Task: estimate the HISS result for an O vacancy near the interface of the (001) face of monoclinic HfO₂ on amorphous SiO₂ (depth 1.5 Å into m-HfO₂ measured from interface 1, 3 Hf neighbours) (remark: one site in one model; a lower state of another sort isn't counted; the same calculation in HSE06 missed its lab check).
Answer: E_t − E_V (+2/+1, m-HfO₂) 3.93 eV